Simulation summary

Compound, System, Theory, Remark, "Adatom binding energy Eb, free-atom reference (positive = bound) [eV]"
Cu_1 on Pt(111), unreacted with the surface, RPBE, the same calculation in r2SCAN+rVV10 missed its lab check, 2.79
single Mo adatom on β-Si3N4(0001) with 6.0 Si-H and 6.0 NH per nm², including any reaction with the surface, r²SCAN+rVV10, "this method missed its lab check; it reacts with the surface, and a lower structure may well be missing", 0.89